{"compound": "La-Ag-Al compound La6Ag5Al", "space_group": "Cmmm", "method": "PBEsol", "enthalpy of formation [eV/atom]": -0.2}
{"compound": "scandium iron silicide (ScFeSi)", "space_group": "P4/nmm", "system": "(100) face, 7.8 Å thick film", "method": "r2SCAN", "remark": "doubtful", "specific surface energy [J/m^2]": 1.9}